Computed values

orthorhombic SiPBr (No. 46) / DFT (LDA) / theoretical Eg (direct): 1.150 eV
CoCu2Al (Cmmm) / vdW-DF-cx / total magnetic moment per atom: 0.34 μB per atom
tetragonal In2NAs (No. 115) / DFT (PBE) / formation energy per atom: 0.13 eV/atom
orthorhombic Nb4Zn3Al6Si3 (No. 25), +2% equibiaxial strain in (010), other strain components zero / DFT (PBEsol) / ⟨dNN⟩: 2.648 angstrom / shortest Zn–neighbor distance in the first coordination shell: 2.652 angstrom / longest Zn–neighbour distance in the first coordination sphere: 2.949 angstrom
rhombohedral BiFeO3 (No. 161), AFM, alternating (0001) planes / hybrid DFT (HSE06) / theoretical Eg (direct): 3.507 eV / maximum spin magnetic moment on a single atom: 3.912 μ_B; vs expt.: BiFeO3 (perovskite, R3c): ordered moment 3.7 μB (for Fe, neutron diffraction)
CdI2-type HfSe2, +1.5% isotropic strain within the (0001) plane / optB88-vdW / volume: 26.0 Å3/atom
rhombohedral Mg2HfGeO6 (No. 146) / MACE-MPA-0 (machine-learned potential) / volume: 10.8 Å3/atom
monoclinic V2TaNbO8 (No. 12) / DFT (r2SCAN) / total magnetic moment per atom: 0.32 μB per atom
orthorhombic SnGeO4 (No. 31), shear strain of +3.38% between the [001] and [100] directions / GLLB-SC / electron band mass: 0.23 m_e
monoclinic SiGe (No. 6) / HSE06@PBE / theoretical band gap: 0.92 eV; vs expt.: Si0.5Ge0.5 (alloy, amorphous): optical gap 1.43 eV (film, hydrogenated a-Si,Ge:H, about 50 at.% Ge, magnetron sputtered, Tauc plot)
rhombohedral ScBi2FeO6 (No. 146), -1.5% uniaxial deformation along [0001] / DFT (PBEsol) (remark: not the ground state) / lowest zone-center optical phonon frequency (negative if imaginary): 84.38 cm^-1
monoclinic TaNbN2 (No. 8), -1% isotropic strain within the (010) plane / DFT (r2SCAN) / volume: 12.8 Å3/atom
trigonal TiSnS3Se (No. 156), +0.8% isotropic strain within the (0001) plane / PBE+D3(BJ) / lattice strain Δd/d0 of the (0001) planes: -0.564 %
CdHgZn3Te5 (Cm), +3% uniaxial strain along [001], other dimensions held / Stillinger-Weber (force field) / strain energy Es: 5.693 meV atom⁻¹ / uniaxial stress (tension positive): 1.991 GPa
W2MoGe3Si3 (I4mm) / PET-MAD-S 1.6 (machine-learned potential) / isotropic shear modulus μ (Hill approximation): 157.5 GPa / VRH Young's modulus: 367.2 GPa / elastic stiffness coefficient c11: 343.0 GPa / elastic stiffness coefficient c12: 109.8 GPa / elastic stiffness coefficient c13: 80.54 GPa / elastic stiffness coefficient c33: 422.7 GPa
trigonal In2SeS (No. 164), -4.5% equibiaxial strain in (0001), other strain components zero / PBE+D3(BJ) / lowest zone-center optical phonon frequency (negative if imaginary): 20.89 cm^-1